Calculated properties

| compound | system | method | ⁶⁹Ga quadrupolar coupling constant CQ [MHz] | Voronoi spin population of the atom [electrons] |
|---|---|---|---|---|
| wurtzite gallium mononitride | substitutional lead impurity at the gallium site (Pb_Ga), charge 0, spin 1/2, about C3v symmetry, nucleus: Ga with 4 N at 1.93 to 1.96 Å, 5.26 Å from the atom with the most spin, mean of 3 alike | r2SCAN on HSE06 geometries | 5.66 | 0.002 |